When NFO (NiFe2O4) in Pmma, no. 51 is calculated with r²SCAN+U, the gain of a spin spiral over the lowest collinear order is 2.9 meV per magnetic atom. We ran r²SCAN+U on Mg7Mn5V4O16 in P-4m2, no. 115 and found that its gain of a spin spiral over the lowest collinear order is 2.6 meV per magnetic atom, its twist of the spin spiral is 252 ° per nm, its period of the spin spiral is 14 Å and its angle from collinear of the spiral's nearest spins that turn is 77 °. When Mg3V2O5 in Immm, no. 71 is calculated with r²SCAN+U, the gain of a spin spiral over the lowest collinear order is 6.5 meV per magnetic atom, the period of the spin spiral is 8 Å, the angle from collinear of the spiral's nearest spins that turn is 71 ° and the twist of the spin spiral is 479 ° per nm. We ran DFT-r2SCAN on TiFeAs2 in P-3m1, no. 164 and found that its gain of a spin spiral over the lowest collinear order is 0.0 meV per magnetic atom, its twist of the spin spiral is 0 ° per nm, its angle from collinear of the spiral's nearest spins that turn is 0.00 ° and its share of a twist's cost that competing couplings take away is 5 %. When VO2 in C2/c is calculated with r²SCAN+U, the gain of a spin spiral over the lowest collinear order is 0.0 meV per magnetic atom, the twist of the spin spiral is 0 ° per nm, the angle from collinear of the spiral's nearest spins that turn is 0.00 ° and the share of a twist's cost that competing couplings take away is 0.00 %. When orthorhombic MnCoSi is calculated with DFT-r2SCAN, the gain of a spin spiral over the lowest collinear order is 0.0 meV per magnetic atom, the twist of the spin spiral is 0 ° per nm, the angle from collinear of the spiral's nearest spins that turn is 0.00 ° and the share of a twist's cost that competing couplings take away is 10 %. We ran r²SCAN+U on Zn7Fe2O10 in R3m, no. 160 and found that its gain of a spin spiral over the lowest collinear order is 8.6 meV per magnetic atom, its twist of the spin spiral is 372 ° per nm, its period of the spin spiral is 10 Å and its angle from collinear of the spiral's nearest spins that turn is 60 °. When Cd4Zn11Co2SnS18 in P3m1 is calculated with DFT-r2SCAN, the gain of a spin spiral over the lowest collinear order is 2.1 meV per magnetic atom, the twist of the spin spiral is 620 ° per nm, the period of the spin spiral is 6 Å and the angle from collinear of the spiral's nearest spins that turn is 60 °. We ran r²SCAN+U on Ca3Mg2Fe(CO3)6 in P-1 and found that its gain of a spin spiral over the lowest collinear order is 0.0 meV per magnetic atom, its angle from collinear of the spiral's nearest spins that turn is 0.00 ° and its twist of the spin spiral is 0 ° per nm. When CuMg2NiO4 in Imma, no. 74 is calculated with r²SCAN+U, the gain of a spin spiral over the lowest collinear order is 0.9 meV per magnetic atom, the twist of the spin spiral is 232 ° per nm, the period of the spin spiral is 15 Å and the angle from collinear of the spiral's nearest spins that turn is 54 °. We ran r²SCAN+U on CuFeRh2O5 in P-6m2, no. 187 and found that its gain of a spin spiral over the lowest collinear order is 18.2 meV per magnetic atom, its twist of the spin spiral is 755 ° per nm, its period of the spin spiral is 5 Å and its angle from collinear of the spiral's nearest spins that turn is 60 °. When Zn7Mo6O24 in P-1 is calculated with r²SCAN+U, the gain of a spin spiral over the lowest collinear order is 0.0 meV per magnetic atom, the angle from collinear of the spiral's nearest spins that turn is 0.00 ° and the twist of the spin spiral is 0 ° per nm. When RbTlFeCrVO5(PO4) in C2/m, no. 12 is calculated with r²SCAN+U, the gain of a spin spiral over the lowest collinear order is 1.3 meV per magnetic atom, the twist of the spin spiral is 348 ° per nm, the period of the spin spiral is 10 Å and the angle from collinear of the spiral's nearest spins that turn is 80 °. When NaGd4H3Br8 in Pm, no. 6 is calculated with DFT-r2SCAN, the gain of a spin spiral over the lowest collinear order is 1.3 meV per magnetic atom and the angle from collinear of the spiral's nearest spins that turn is 82 °. When molybdenum sesquioxide (Mo2O3) in R-3c, no. 167 is calculated with r²SCAN+U, the gain of a spin spiral over the lowest collinear order is 0.0 meV per magnetic atom, the share of a twist's cost that competing couplings take away is 0.00 %, the angle from collinear of the spiral's nearest spins that turn is 0.00 ° and the twist of the spin spiral is 0 ° per nm. We ran r²SCAN+U on Mg2VO3 in I4/mmm, no. 139 and found that its gain of a spin spiral over the lowest collinear order is 0.0 meV per magnetic atom, its share of a twist's cost that competing couplings take away is 55 %, its angle from collinear of the spiral's nearest spins that turn is 0.00 ° and its twist of the spin spiral is 0 ° per nm. We ran r²SCAN+U on Cs2LiCu3F12 in R-3m, no. 166 and found that its gain of a spin spiral over the lowest collinear order is 0.0 meV per magnetic atom, its twist of the spin spiral is 0 ° per nm and its angle from collinear of the spiral's nearest spins that turn is 0.00 °. We ran DFT-r2SCAN on Y2CoRu3 in R-3m, no. 166 and found that its gain of a spin spiral over the lowest collinear order is 0.0 meV per magnetic atom, its twist of the spin spiral is 0 ° per nm, its angle from collinear of the spiral's nearest spins that turn is 0.00 ° and its share of a twist's cost that competing couplings take away is 10 %. When Mg(VO)2(PO4)2 in C2/m, no. 12 is calculated with r²SCAN+U, the gain of a spin spiral over the lowest collinear order is 0.0 meV per magnetic atom, the angle from collinear of the spiral's nearest spins that turn is 0.00 ° and the twist of the spin spiral is 0 ° per nm. We ran r²SCAN+U on SrFe4V2O12 in R3m, no. 160 and found that its gain of a spin spiral over the lowest collinear order is 11.4 meV per magnetic atom, its twist of the spin spiral is 363 ° per nm, its period of the spin spiral is 10 Å and its angle from collinear of the spiral's nearest spins that turn is 60 °. We ran r²SCAN+U on Be4MnO5 in R3m, no. 160 and found that its gain of a spin spiral over the lowest collinear order is 51.0 meV per magnetic atom, its twist of the spin spiral is 434 ° per nm, its period of the spin spiral is 8 Å and its angle from collinear of the spiral's nearest spins that turn is 60 °. When LiFe2NbO6 in Pbcn, no. 60 is calculated with DFT-r2SCAN, the gain of a spin spiral over the lowest collinear order is 3.0 meV per magnetic atom and the angle from collinear of the spiral's nearest spins that turn is 80 °. When NaFeMoO5 in P3m1 is calculated with r²SCAN+U, the gain of a spin spiral over the lowest collinear order is 13.3 meV per magnetic atom, the twist of the spin spiral is 362 ° per nm, the period of the spin spiral is 10 Å and the angle from collinear of the spiral's nearest spins that turn is 60 °. We ran r²SCAN+U on CsTlFeCrVO5(PO4) in C2/m, no. 12 and found that its gain of a spin spiral over the lowest collinear order is 0.7 meV per magnetic atom, its twist of the spin spiral is 298 ° per nm, its period of the spin spiral is 12 Å and its angle from collinear of the spiral's nearest spins that turn is 86 °. When Cu2MoO5 in C2/m, no. 12 is calculated with r²SCAN+U, the gain of a spin spiral over the lowest collinear order is 0.0 meV per magnetic atom, the twist of the spin spiral is 0 ° per nm, the angle from collinear of the spiral's nearest spins that turn is 0.00 ° and the share of a twist's cost that competing couplings take away is 5 %. We ran r²SCAN+U on Na2Ni3Cl8 in R-3m, no. 166 and found that its gain of a spin spiral over the lowest collinear order is 0.0 meV per magnetic atom, its angle from collinear of the spiral's nearest spins that turn is 0.00 ° and its twist of the spin spiral is 0 ° per nm. When Mg5V3O8 in R-3m, no. 166 is calculated with r²SCAN+U, the gain of a spin spiral over the lowest collinear order is 4.0 meV per magnetic atom, the twist of the spin spiral is 399 ° per nm, the period of the spin spiral is 9 Å and the angle from collinear of the spiral's nearest spins that turn is 60 °. When YThCo2Sn2 in P4/nmm, no. 129 is calculated with DFT-r2SCAN, the gain of a spin spiral over the lowest collinear order is 0.0 meV per magnetic atom, the twist of the spin spiral is 0 ° per nm and the angle from collinear of the spiral's nearest spins that turn is 0.00 °. When potassium cobalt formate (KCo(HCO2)3) in C2/c, no. 15 is calculated with r²SCAN+U, the gain of a spin spiral over the lowest collinear order is 0.0 meV per magnetic atom, the angle from collinear of the spiral's nearest spins that turn is 0.00 ° and the twist of the spin spiral is 0 ° per nm. When Ca4Ni3CoSi8O24 in P2 is calculated with r²SCAN+U, the gain of a spin spiral over the lowest collinear order is 0.0 meV per magnetic atom, the share of a twist's cost that competing couplings take away is 0.00 %, the angle from collinear of the spiral's nearest spins that turn is 0.00 ° and the twist of the spin spiral is 0 ° per nm. When Ba6Hf4ReTcO18 in P2/m, no. 10 is calculated with DFT-r2SCAN, the gain of a spin spiral over the lowest collinear order is 5.6 meV per magnetic atom, the twist of the spin spiral is 197 ° per nm, the period of the spin spiral is 18 Å and the angle from collinear of the spiral's nearest spins that turn is 65 °. We ran DFT-r2SCAN on Gd2NF3 in Ibam, no. 72 and found that its gain of a spin spiral over the lowest collinear order is 0.0 meV per magnetic atom, its angle from collinear of the spiral's nearest spins that turn is 0.00 ° and its twist of the spin spiral is 0 ° per nm.